Computed values

| formula | case | theory | remark | result |
|---|---|---|---|---|
| low-density a-InGaZnO₄ model with ρ = 5.53 g·cm⁻³ | O atom (bonded to 1 In and 2 Ga; 2.94 Å from the defect) at an O vacancy holding two H (charge +2; as one H on metal and a hydroxyl; the missing O was bonded to 2 In and 2 Zn; nearest metals In at 1.9 Å, In at 2.1 Å, Zn at 2.4 Å, Zn at 3.1 Å and Ga at 3.6 Å) | HSE06 on r2SCAN geometries | such values missed their lab check; a learned potential made the glass | quadrupole coupling C_Q of ¹⁷O 6.17 MHz |
| indium zinc oxide (amorphous, 1 In per 1 Zn) | O atom (bonded to 3 In and 1 Zn; 2.76 Å from the defect) at interstitial H (charge +1; as a hydroxyl; nearest metals In at 2.5 Å, In at 2.6 Å, In at 2.9 Å, In at 3.2 Å and Zn at 3.2 Å) | r²SCAN | such values missed their lab check; a learned potential made the glass; includes a lasting rearrangement of the glass | quadrupole coupling C_Q of ¹⁷O 1.58 MHz; field-gradient asymmetry η 0.57 |